Calculated properties

Formula & Symmetry & Case & Theory & Remark & Result \\
\hline
TiSi$_{3}$C$_{4}$ & P$\bar{4}$m2, #115 & - & PET-OMat-S (machine-learned potential) & - & lowest zone-center optical phonon frequency (negative if imaginary) 169.0 cm^-1; mean phonon thermal conductivity κ$_{ph}$ at a temperature of 300 K 113.5 W/m-K; κ$_{L}$ (⊥ c, 300 K) 139.9 W/m-K; c-axis phonon thermal conductivity κ$_{ph}$ at T = 300 K 60.78 W/m-K; directionally averaged lattice thermal conductivity at 300 K without isotope scattering 126.3 W/m-K \\
Sn$_{3}$TeSe$_{8}$ & R$\bar{3}$m, #166 & +0.75% shear strain between [11-20] and [0001] & HSE06+D3(BJ) & doubtful: the gap is so narrow that the bands may be crossed or inverted & computed electronic band gap 0.07 eV \\
Sr$_{2}$CuSi & Amm2, #38 & - & GGA-PBEsol & - & Hill-averaged Poisson ratio 0.276; v$_{L}$ (polycrystal) 3.981 km/s; v$_{t}$ (polycrystal) 2.215 km/s; θ$_{D}$ from the mean sound velocity 244.4 K \\
AgSn$_{2}$ & Fm$\bar{3}$m, #225 & -0.8% biaxial strain in the (111) plane & r²SCAN & - & a-axis length 6.746 angstrom; mass density 7.476 g/cm3; mean nearest-neighbour distance 2.919 angstrom; minimum first-shell distance around Sn 2.919 angstrom; longest Sn bond length in the first coordination shell 2.928 angstrom; (111) out-of-plane strain 2.001 % \\
MgSnO$_{3}$ (magnesium metastannate) & P2$_{1}$/m, #11 & -2.4% uniaxial strain along [010] & r²SCAN & without LO-TO splitting & maximum zone-center phonon frequency (no LO-TO splitting) 729 cm^-1 \\
Y$_{2}$AlN$_{3}$ & Immm, #71 & - & r²SCAN & - & atomic volume 12.7 A^3/atom \\
ScIn$_{3}$O$_{6}$ & Pmn2$_{1}$, #31 & - & r²SCAN+D3(BJ)-ATM & doubtful: it includes the strain energy of another functional's geometry & mixing energy relative to Sc$_{2}$O$_{3}$ and In$_{2}$O$_{3}$ in the Pnma structure 1.107 meV atom⁻¹ \\
Ta$_{3}$Ir$_{2}$NiZnAl$_{2}$ & Amm2, #38 & - & r²SCAN & - & density of states N(E) averaged over approximately E$_{F}$ ± 0.2 eV 0.299 states/eV per atom \\
Ca$_{4}$AsBiO & I4mm, #107 & - & M05-2X & - & computed E$_{g}$^dir 4.636 eV \\
Sn3SiGe4 & Pmm2 & at 6 GPa & r²SCAN & without LO-TO splitting & maximum zone-center phonon frequency (no LO-TO splitting) 384 cm^-1 \\
Ag$_{2}$HgGeS$_{4}$ & I$\bar{4}$2m, #121 & - & PET-OMAD-S (machine-learned potential) & - & bulk elastic modulus 63 GPa \\
ZnAlSiN$_{3}$ & P2$_{1}$, #4 & - & r²SCAN+rVV10 & - & formation energy per atom -1.24 eV per atom \\
Li$_{2}$MgZnAs$_{2}$ & P$\bar{4}$m2, #115 & - & GGA-PBEsol & - & a-axis length 4.254 angstrom; unit cell dimension c 6.021 angstrom; mass density 3.863 g/cm3; mean nearest-neighbour distance 2.594 angstrom \\
Ni$_{3}$Au$_{3}$Pd$_{2}$ & C222, #21 & - & EAM (force field) & - & bulk elastic modulus 156 GPa \\
Be3Cd2Zn2S7 & R3m & - & r²SCAN & - & mass density 3.829 g/cm3; mean nearest-neighbour distance 2.217 angstrom; a-axis length 3.728 angstrom; unit cell dimension c 65.63 angstrom; avg. 1NN shell distance (S site) 2.270 angstrom \\
KNbO$_{3}$ (potassium metaniobate) & Amm2, #38 & - & DD-r²SCANH & - & computed electronic band gap 4.09 eV \\